Simulation summary

PbReO4Cl in Pmn21 by r2SCAN shifted to the HSE06 gap => n(0) 2.12, high-frequency dielectric constant 4.51, n(589 nm) 2.19, Δn (long-wavelength limit) 0.035, birefringence value (Δn) at λ = 589 nm 0.044, Abbe coefficient 23